Calculated properties

formula	symmetry	case	theory	result
Y₂LaNi	P4mm	-	r2SCAN	density of electronic states g(E) within roughly 0.2 eV on either side of the Fermi level 1.407 states/eV per atom; ⟨vF⟩ 2.606 10⁵ m/s; intraband plasma frequency ωp (isotropic average) 3.378 eV; Drude plasma frequency for light polarized in the basal plane 3.606 eV; c-axis unscreened plasma energy 2.866 eV; orientation-averaged ρλ product 14.05 10⁻¹⁶ Ω m²
Ti₂AlN MAX phase	-	-	optB86b-vdW	density of electronic states g(E) within roughly 0.2 eV on either side of the Fermi level 0.472 states/eV per atom
ordered Sn₀.₅Ge₀.₅	P3m1	under 1.5 GPa pressure	WC	density of electronic states g(E) within roughly 0.2 eV on either side of the Fermi level 0.148 states/eV per atom
HfPtNiAl	F-43m	-	LDA	density of electronic states g(E) within roughly 0.2 eV on either side of the Fermi level 0.613 states/eV per atom; ⟨vF⟩ 4.459 10⁵ m/s
η-Ti3N2	R-3m	at 15 GPa	HSE12	density of electronic states g(E) within roughly 0.2 eV on either side of the Fermi level 0.207 states/eV per atom
Rh₂PdZn₃	P4/mmm	+1% isotropic strain within the (100) plane	vdW-DF2	density of electronic states g(E) within roughly 0.2 eV on either side of the Fermi level 0.474 states/eV per atom; strain energy Es 1.124 meV per atom; mean in-plane stress (negative in compression) 1.365 GPa
ZnRh₂In	Fm-3m	-	LDA	density of electronic states g(E) within roughly 0.2 eV on either side of the Fermi level 0.310 states/eV per atom; ⟨vF⟩ 6.873 10⁵ m/s
ordered In₀.₈Ga₀.₂Sb	R3m	-	r2SCAN	density of electronic states g(E) within roughly 0.2 eV on either side of the Fermi level 0.031 states/eV per atom
VMo₂CrO₆	R3	under 2 GPa pressure	r2SCAN	density of electronic states g(E) within roughly 0.2 eV on either side of the Fermi level 0.437 states/eV per atom
CaCu₄P₂	R-3m	+1% isotropic strain within the (0001) plane	HSE06	density of electronic states g(E) within roughly 0.2 eV on either side of the Fermi level 0.091 states/eV per atom; strain energy Es 2.238 meV per atom; mean in-plane stress (negative in compression) 2.295 GPa
Pt₅Cd	C2/m	lattice parameters set to Pt₅Zn values	BEEF-vdW	density of electronic states g(E) within roughly 0.2 eV on either side of the Fermi level 1.019 states/eV per atom
BaMoAsO6	P312	-	rMS-RPBEl	density of electronic states g(E) within roughly 0.2 eV on either side of the Fermi level 0.083 states/eV per atom; DOS spin polarization near EF 56.50 %; max. atomic spin moment ms 0.754 μ_B
TiNbAl	P6₃/mmc	+2.4% [11-20]/[1-100] shear strain	r2SCAN	density of electronic states g(E) within roughly 0.2 eV on either side of the Fermi level 0.425 states/eV per atom; strain energy Es 2.595 meV per atom; stress in shear 2.050 GPa
WVGe₂Si₂	Amm2	-	HSE06	density of electronic states g(E) within roughly 0.2 eV on either side of the Fermi level 0.278 states/eV per atom
WTi₃Si₄	Pmm2	-	vdW-DF3-opt2	density of electronic states g(E) within roughly 0.2 eV on either side of the Fermi level 0.510 states/eV per atom
TiNiSi₄	R-3m	-	LDA (VWN)	density of electronic states g(E) within roughly 0.2 eV on either side of the Fermi level 0.359 states/eV per atom